Computed values

| compound | space group | system | theory | remark | result |
|---|---|---|---|---|---|
| InPt2Mg | Cmcm, #63 | - | r2SCAN meta-GGA | - | electron-phonon coupling constant λ 0.244; electronic mean free path at T = 300 K 23.46 nm |
| HfSn2S6 | R-3 | - | optPBE-vdW | without LO-TO splitting | highest optical phonon frequency at Γ 314 cm⁻¹ |
| Al6Cu3ScHf2 | C2/m, #12 | - | PET-MAD-S 1.6 (machine-learned potential) | - | polycrystalline shear modulus in the Voigt-Reuss-Hill approximation 70.55 GPa; isotropic Young's modulus in the Voigt–Reuss–Hill (VRH) scheme 172.7 GPa; largest normal-mode wavenumber at the simulation cell's Brillouin-zone center 392.8 cm⁻¹; enthalpy of mixing ΔH_mix from the P4/mmm end members HfCuAl2 and ScCuAl2 -6.550 meV atom⁻¹; νH 0.224; longitudinal wave velocity of the polycrystalline aggregate 5.470 km/s |
| CuGeBiTe | R3m, #160 | - | GGA-PBEsol | - | minimum optical phonon frequency ω_min at the Γ point (imaginary modes negative) 32.40 cm⁻¹ |
| Pd3CdMgSi | R3m, #160 | - | r2SCAN meta-GGA | - | V/N 16 Å^3/atom |
| WTiSn2S8 | C2/m | - | N12 | - | N(E) within ~0.4 eV of EF 0.419 states/eV per atom |
| WZ indium monophosphide | - | - | Vashishta (force field) | - | minimum optical phonon frequency ω_min at the Γ point (imaginary modes negative) 78.57 cm⁻¹ |
| Cu2AgAsTe4 | I-42m, #121 | - | r2SCAN meta-GGA | without LO-TO splitting | highest optical phonon frequency at Γ 195 cm⁻¹ |
| ZnCuYMg | F-43m, #216 | - | PET-MAD-S 1.6 (machine-learned potential) | - | bulk modulus B 63 GPa |
| Zn3Mg3GeO8 | C2/m, #12 | - | r2SCAN meta-GGA | - | E_form -2.2 eV per atom |
| LaRhPb3 | I4mm | - | DFT-LDA | - | E_form -0.4 eV per atom |
| Ga2InBAs4 | R3m, #160 | -2.4% biaxial strain in the (0001) plane | PET-MAD-S 1.6 (machine-learned potential) | without LO-TO splitting | highest optical phonon frequency at Γ 623 cm⁻¹ |
| MoAl | P4/mmm | - | HSEsol | without LO-TO splitting | highest optical phonon frequency at Γ 355 cm⁻¹ |
| Al5CoTaTi | P4/mmm, #123 | on the lattice of TiTaNbAl5 | AM05 | - | N(E) within ~0.2 eV of EF 0.818 states/eV per atom; degree of spin polarisation around EF -9.26 %; largest local spin magnetic moment μ_spin 1.325 Bohr magnetons |
| corundum divanadium trioxide | R-3c, #167 | -3% biaxial strain in the (10-10) plane | r2SCAN meta-GGA | doubtful | minimum optical phonon frequency ω_min at the Γ point (imaginary modes negative) 228.6 cm⁻¹ |
| Ti2Hf2O | P4/mmm, #123 | +1% uniaxial strain along [110] | r2SCAN meta-GGA | - | a-axis length 4.277 Å; unit-cell edge length c 4.423 Å; density 9.620 g/cm3; mean nearest-neighbour distance 2.327 Å; d_min(Ti–first shell) 2.139 Å; maximum distance from Ti to its first-shell neighbors 2.139 Å |
| Al2Ga2BSb5 | R3m, #160 | - | PET-OMat-S (machine-learned potential) | - | polycrystalline shear modulus in the Voigt-Reuss-Hill approximation 29.83 GPa; isotropic Young's modulus in the Voigt–Reuss–Hill (VRH) scheme 75.14 GPa; C11 92.17 GPa; C12 31.64 GPa; C13 28.20 GPa; C33 108.5 GPa |
| Cu2Ti | P6/mmm, #191 | - | SOGGA11 | - | calculated band gap 0.0 eV |
| Nb2TaHfN4 | P4mm, #99 | - | GGA-PBEsol | - | E_form -1.3 eV per atom |
| Mn | Pm-3n | - | PBEsol+DMFT | - | maximum dynamically screened moment of a d shell in the paramagnetic state 0.649 Bohr magnetons; largest instantaneous d-shell magnetic moment 2.109 Bohr magnetons; ratio of the quasiparticle effective mass to the band mass 1.768 |
| Ti2Mg | Cmcm | on the lattice of Ti2In | GGA-PBEsol | - | N(E) within ~0.2 eV of EF 1.459 states/eV per atom |
| Mn2Fe4Al3In3 | I4/mmm | - | r2SCAN meta-GGA | doubtful: it relaxed to a cell whose proportions differ from the given one's by over 8% | magnetic moment 1.4 μB per atom |
| Ga2CoSe4 | I-42m, #121 | -1.5% biaxial strain in the (001) plane | GGA-PBEsol | - | V/N 22 Å^3/atom |
| Ge2SSe3 | Cm, #8 | -3.6% biaxial strain in the (001) plane | GW (G0W0@r2SCAN) | - | calculated band gap 2.5 eV |
| Ga2CdNb | P4/mmm, #123 | - | DFT-LDA | - | calculated band gap 0.0 eV |
| Ti2GeN | P63/mmc | - | HSE06 hybrid DFT | - | N(E) within ~0.2 eV of EF 0.370 states/eV per atom |
| IrWO4 | Cmmm, #65 | - | CHGNet 0.3.0 (machine-learned potential) | doubtful: it relaxed to a cell whose proportions differ from the given one's by over 8% | V/N 12 Å^3/atom |
| Na2RbCs3P2 | P3m1, #156 | - | SG4 | - | minimum optical phonon frequency ω_min at the Γ point (imaginary modes negative) 25.24 cm⁻¹ |
| Ru2MoW3 | Cmmm, #65 | on the lattice of Nb3MoRu2 | GGA-PBEsol | without LO-TO splitting | highest optical phonon frequency at Γ 222 cm⁻¹ |
| Al2SeSI2 | P-1, #2 | - | r2SCAN+D3(BJ) | - | E_form -1.1 eV per atom |
| Ga5B2As4Sb3 | R3m, #160 | - | DFT-LDA | - | N(E) within ~0.4 eV of EF 0.076 states/eV per atom |
| SrBiSbSnO6 | R3, #146 | - | r2SCAN meta-GGA | doubtful: the cell is unstable against strain in DFT | C44 18.04 GPa; νH 0.219; longitudinal wave velocity of the polycrystalline aggregate 2.955 km/s; isotropic aggregate VS 1.773 km/s; Debye temperature derived from elastic moduli 228.4 K |